Q: What does r²SCAN+rVV10 give for the reaction O-H* + HfCp2Me2 → O-Hf(C5H5)2Me* + CH4 (HfCp2Me2 = bis(cyclopentadienyl)dimethylhafnium) on hydroxylated m-ZrO2(-111) with 4.5 bridging OH/nm² (surface cell area 1.33 nm²) (remark: this method missed its lab check on barriers; includes a rearrangement of the surface)?
A: The activation barrier relative to the adsorbed state is 0.42 eV.

Q: What does transition-state theory on optB88-vdW//r²SCAN+rVV10 give for MoO2Cl2 adsorbed on a full inhibitor layer of tris(dimethylamino)(methyl)silane (bound by SiMe(NMe2)3 + H* → SiC5H15N2* + C2H7N; 1.8 per nm²), less one molecule per cell, on amorphous Al2O3 with 7.2 OH/nm² (10 Pa gas pressure, 1.11 nm² cell) (remark: not checked against measurements; one patch of a glass that a learned potential made; the slab has a lower form; with estimated vibrations)?
A: The log10 of the equilibrium fractional coverage of the molecular (non-dissociated) precursor state at 400 °C, ignoring its reactions is -2.9.

Task: estimate the r²SCAN+rVV10 result for antipolar o-ZrO2 (Pbca) containing 6.25% La and 6.25% Y on a cation basis plus compensating V_O on 3.12% of the O sublattice (fully relaxed Zr28La2Y2O62 supercell, one special quasi-random structure) (remark: not checked against measurements; the polar phase is strongly distorted).
Answer: relative energy with respect to the ferroelectric Pca2_1 phase 1.1 meV per formula unit

Q: What does LAK on r²SCAN geometries give for a Zn atom (with a share of the trapped electrons; neighbours O at 2.04, 2.05 and 2.08 Å; nearest metal Zn at 2.70 Å; 1.51 Å from the defect) at an O vacancy (charge 0; the missing O was bonded to 4 Zn; nearest metals Zn at 1.5 Å, Zn at 1.8 Å, Zn at 2.0 Å, Zn at 2.4 Å and Zn at 3.2 Å) in amorphous In-Zn oxide (In:Zn = 1:5) (remark: such values missed their lab check; a learned potential made the glass; the sign means little, as η is near 1)?
A: The ⁶⁷Zn quadrupole coupling C_Q (eQV_zz/h) is -11.5 MHz and the asymmetry parameter η of the electric field gradient tensor is 0.93.